Computed values

Compound	Space group	Theory	Enthalpy of formation [eV/atom]
Y2HfCu6	P6/mmm	PET-OMat-S (machine-learned potential)	-0.2
monoclinic LaBiH2I4	C2/m	r2SCAN+D3(BJ)	-1.0
rhombohedral Pt2Cu2Ga	R-3m	PET-OMat-S (machine-learned potential)	-0.1
rhombohedral Sn2HgZn2Se5	R3m	SevenNet-l3i5 (machine-learned potential)	-0.4